DFT results

Ti2RuPdSb2 (space group I-42d, #122); HSE06; computed minimum direct energy gap 1.24 eV; computed Eg^SOC 1.05 eV; computed SOC-corrected minimum direct gap 1.20 eV
Nb3S4 (space group C2/m); HSE06; computed minimum direct energy gap 0.14 eV